Crystal, Space group, System, Functional, Remark, Isotropic component of the ¹⁷⁷Hf hyperfine tensor [MHz], ¹⁷⁷Hf anisotropic hyperfine parameter b (A∥ = a + 2b) [MHz]
HfO2, Pca21, "Al on Hf's site next to Ta on Hf's site, charge -1, spin 1/2, about C1 symmetry, nucleus: Hf with 7 O at 2.02 to 2.28 Å, 3.42 Å from the atom with the most spin", r2SCAN on HSE06 geometries, hardly checked against measurements for such a metal; the electron may be partly the host's own; the isotropic part lacks core polarization, 12.4, 0.45